| Formula | System | Functional | Remark | Energy gained by binding 2 separate interstitial H atoms from 5.0 Å into a-SiO₂ (positive if bound), EF at the middle of the a-InGaZnO₄ band gap [eV] |
|---|---|---|---|---|
| V_O + 2 H near the amorphous SiO₂/amorphous InGaZnO₄ interface, model 2 | 5.7 Å into the amorphous SiO2 from interface 2 | HSE06 hybrid DFT | one site in one model; the passivant doesn't stay bonded at the defect; binding against interstitial H probably comes from the glass's unlike sites, not an attraction; includes a wider rearrangement of the stack; an unsure charge correction; not checked against measurements | 1.21 |